[rev-vdW-DF2] RuCl(CO) adsorbed on I-precovered (5.6 nm⁻²) Al-terminated RuAl(100), cell cross-section 1.07 nm^2: shortest bond from adsorbate Ru to surface Al = 2.46 Å, shortest bond from adsorbate O to surface Al = 1.93 Å, shortest bond from adsorbate Cl to surface Al = 2.30 Å, Ru-C bond length within the adsorbate = 1.75 Å, C-O bond length within the adsorbate = 1.22 Å, Ru-Cl bond length within the adsorbate = 2.45 Å